r2SCAN+rVV10 gives a short-circuited RuAl(110)/wurtzite AlN(0001)/RuAl(110) capacitor (8 cation planes thick, CsCl-type RuAl strained to fit the film, abrupt single-domain model, polarized from bottom to top, with one N moved from the film's outermost layer into the electrode at the bottom interface, one per 83 Å², neutral cell) (remark: not checked against measurements; the electrode is strained by up to 6.2%) an energy to transfer that N atom into the electrode of 2.40 eV, an electrons transferred from defect to bottom-electrode atoms (Bader) of 0.14, a ΔNe (Bader, defect to top electrode's own atoms) of -0.17, a Bader charge of the displaced N of -1.57 e and an insertion depth of the moved N relative to the first metal plane of the electrode of 1.90 angstrom.

LDA on r2SCAN+rVV10 geometries predicts that a shorted thin-film capacitor of wurtzite-structured Al0.67Sc0.33N(0001) with Ti-terminated TiN(111) as top and bottom electrodes (8 cation planes thick, ordered alloy with zigzag chains of the rarer cation, rock-salt TiN strained to fit the film, abrupt single-domain model, polarized from bottom to top, with one N moved from the film's outermost layer into the electrode at the bottom interface, one per 55 Å², neutral cell) (remark: not checked against measurements; the electrode is strained by up to 5.6%) has an energy to transfer that N atom into the electrode of 8.42 eV.